First-principles data

PBEsol gives Sc<sub>2</sub>InN(001) (space group Cmcm) (slab thickness = 9.0 Å) a surface energy of 1.1 J/m2.

WC gives the (101) surface of rutile VO2 (space group P42/mnm) (7.2 Å film) (remark: doubtful: it includes the strain energy of another functional's geometry) a surface energy of 1.2 J/m2.

PBEsol gives V<sub>2</sub>TaNbO<sub>8</sub>(010) (space group Immm) (slab thickness = 9.8 Å) a surface energy of 1.0 J/m2.

r2SCAN gives SbGaS<sub>2</sub>Te(010) (space group Cc) (slab thickness = 18.6 Å) (remark: doubtful: it includes the strain energy of another functional's geometry) a surface energy of 0.1 J/m2.

HSE06 gives Ba<sub>2</sub>AgAuAs<sub>2</sub>(11-20) (space group P-6m2) (slab thickness = 6.8 Å) (remark: doubtful: it includes the strain energy of another functional's geometry) a surface energy of 0.7 J/m2.

r2SCAN predicts that TiVO<sub>4</sub>(110) (space group C222<sub>1</sub>) (slab thickness = 9.2 Å) has a surface energy of 0.8 J/m2.

MACE-MPA-0 (machine-learned potential) gives the (100) surface of Ba2Cu2O3 (space group C2/m) (6.5 Å film) a surface energy of 0.5 J/m2.

PBEsol gives the (110) surface of Mn2NiAl3 (space group P4/mmm) (3.9 Å film) a surface energy of 2.1 J/m2.

r2SCAN predicts that ZrPdSb(001) (space group Pnma) (slab thickness = 7.9 Å) has a surface energy of 1.5 J/m2.

optB88-vdW gives ScHfZnIn(110) (space group P4mm) (slab thickness = 4.5 Å) (remark: doubtful: it includes the strain energy of another functional's geometry) a surface energy of 1.5 J/m2.

HSEsol+SOC gives Y<sub>2</sub>ZrP<sub>3</sub>(100) (space group I4/mmm) (slab thickness = 3.9 Å) (remark: doubtful: it includes the strain energy of another functional's geometry) a surface energy of 1.5 J/m2.

BEEF-vdW gives La<sub>7</sub>Bi<sub>3</sub>N<sub>2</sub>(100) (space group Cmmm) (slab thickness = 7.7 Å) (remark: doubtful: it includes the strain energy of another functional's geometry) a surface energy of 0.7 J/m2.

SevenNet-0 (machine-learned potential) gives Co<sub>4</sub>Cu(10-11) (space group R-3m) (slab thickness = 6.4 Å) a surface energy of 2.4 J/m2.

PET-OMAD-S (machine-learned potential) gives the (110) surface of CV2 (space group Pbcn) (3.5 Å film) a surface energy of 2.8 J/m2.

HSE06 gives the (001) surface of Y4PdNi (space group C2/c) (10.2 Å film) (remark: doubtful: it includes the strain energy of another functional's geometry) a surface energy of 1.0 J/m2.

r2SCAN+rVV10 gives Sc<sub>5</sub>Co<sub>2</sub>In<sub>4</sub>(100) (space group Pbam) (slab thickness = 3.7 Å) a surface energy of 1.5 J/m2.

r2SCAN predicts that alpha-YSF(100) (slab thickness = 14.9 Å) has a surface energy of 0.9 J/m2.

PBEsol predicts that Li<sub>2</sub>CdSiS<sub>4</sub>(100) (space group I-4) (slab thickness = 8.4 Å) has a surface energy of 0.6 J/m2.

PBEsol predicts that HfIrIn(10-10) (space group P-62m) (slab thickness = 22.1 Å) has a surface energy of 2.0 J/m2.

SevenNet-l3i5 (machine-learned potential) predicts that Pb<sub>2</sub>O<sub>3</sub>(001) (space group Pnma) (slab thickness = 5.9 Å) has a surface energy of 0.4 J/m2.

HSE12+SOC predicts that La<sub>3</sub>Al<sub>3</sub>Si(010) (space group Imm2) (slab thickness = 6.6 Å) (remark: doubtful: it includes the strain energy of another functional's geometry) has a surface energy of 1.2 J/m2.

r2SCAN gives the (110) surface of ZrW4Mo5 (space group P4/mmm) (8.9 Å film) a surface energy of 3.0 J/m2.

PBEsol predicts that RaMg<sub>2</sub>S<sub>3</sub>(010) (space group Immm) (slab thickness = 10.4 Å) has a surface energy of 0.5 J/m2.

r2SCAN+rVV10 gives NiCuAl<sub>2</sub>(110) (space group Fm-3m) (slab thickness = 8.2 Å) a surface energy of 1.7 J/m2.

PBEsol+D3(BJ) gives Sr<sub>2</sub>ZnPBi(010) (space group P2<sub>1</sub>/m) (slab thickness = 6.7 Å) (remark: doubtful: it includes the strain energy of another functional's geometry) a surface energy of 1.0 J/m2.

PET-OMat-S (machine-learned potential) gives the (010) surface of Co3NiCu3 (space group Imm2) (8.7 Å film) a surface energy of 2.1 J/m2.

HSE06 gives Cu3Ti-type Cu<sub>3</sub>Sn(001) (slab thickness = 4.8 Å) (remark: doubtful: it includes the strain energy of another functional's geometry) a surface energy of 0.8 J/m2.

EAM (force field) predicts that PdNi<sub>3</sub>(10-10) (space group R-3m) (slab thickness = 5.9 Å) has a surface energy of 1.8 J/m2.

LDA predicts that GaAl<sub>4</sub>P<sub>2</sub>As<sub>3</sub>(11-20) (space group R3m) (slab thickness = 4.0 Å) (remark: doubtful: it includes the strain energy of another functional's geometry) has a surface energy of 0.8 J/m2.

r2SCAN+SOC gives La<sub>3</sub>AuAl<sub>3</sub>Si<sub>2</sub>(10-10) (space group P-62m) (slab thickness = 6.2 Å) (remark: doubtful: it includes the strain energy of another functional's geometry) a surface energy of 0.9 J/m2.

r2SCAN+rVV10 gives the (001) surface of VNiGe (space group P21/m) (13.4 Å film) a surface energy of 2.9 J/m2.

PET-OMAD-S (machine-learned potential) gives Pt<sub>8</sub>Ag(100) (space group I4/mmm) (slab thickness = 15.1 Å) a surface energy of 1.9 J/m2.